First-principles data

zinc-blende AsGa, interstitial vanadium diffusion, path: the lowest for long-range travel, charge +2; r2SCAN (remark: this method missed its lab check); ΔVm (> 0 if the migration barrier rises under compression) 10.4 Å^3; minimum ∂Em/∂ε_biax over orientations, (001) plane, tensile strain positive -56 meV/%; rate of change of the diffusion barrier with equibiaxial tensile strain in the (001) plane, highest value over orientations -49 meV/%; lower limit over orientations of the slope of hopping barrier versus tensile strain, uniaxial loading along [110] -42 meV/%; largest (most positive) strain coefficient of the migration energy among orientations, under uniaxial tension along [110] -5 meV/%
N2OSi2 in Cmc21, interstitial C (C_i) diffusion, path: the lowest for long-range travel, charge 0; PBEsol (remark: a rival form or path lies close; not checked against measurements); ΔVm (> 0 if the migration barrier rises under compression) 3.4 Å^3; strain derivative of the migration barrier for biaxial strain in the (001) plane (tensile positive) -61 meV/%; strain coefficient of the migration energy under uniaxial tension along [100] -49 meV/%
rhombohedral AlLaO3, interstitial Fe (Fe_i) diffusion, path: the lowest for long-range travel along one line, charge +3; PBEsol (remark: rough, as the host's stress is far from linear; a rival form or path lies close; not checked against measurements); ΔVm (> 0 if the migration barrier rises under compression) 4.5 Å^3
rock-salt MgO, N–vacancy pair moving on the O sublattice, path: the lowest for long-range travel, charge -1; HSE06 (remark: a rival form or path lies close; not checked against measurements); ΔVm (> 0 if the migration barrier rises under compression) 9.1 Å^3; minimum ∂Em/∂ε_biax over orientations, (001) plane, tensile strain positive -231 meV/%; rate of change of the diffusion barrier with equibiaxial tensile strain in the (001) plane, highest value over orientations -79 meV/%; lower limit over orientations of the slope of hopping barrier versus tensile strain, uniaxial loading along [110] -205 meV/%; largest (most positive) strain coefficient of the migration energy among orientations, under uniaxial tension along [110] -15 meV/%